Calculated properties

According to SevenNet-0 (machine-learned potential), a sheet of ZrTiTe3Se has an alloy formation energy referenced to the corresponding ZrTiSe4 and ZrTiTe4 sheets of -3.165 meV atom⁻¹.